{"compound": "InGaZnO4 (amorphous)", "system": "In atom (bonded to 6 O; 2.63 Å from the defect) at interstitial H (charge -1; as a hydroxyl; nearest metals Zn at 2.4 Å, Zn at 2.5 Å, Zn at 2.6 Å, In at 2.6 Å and Ga at 2.8 Å)", "method": "LAK on r2SCAN geometries", "remark": "such values missed their lab check, which had only other elements; a learned potential made the glass; it may ionize in a larger cell; metals trap two of the electrons, and in HSE06 such forms are almost never as stable as charge +1", "nuclear quadrupole interaction constant C_Q(¹¹⁵In) [MHz]": 184}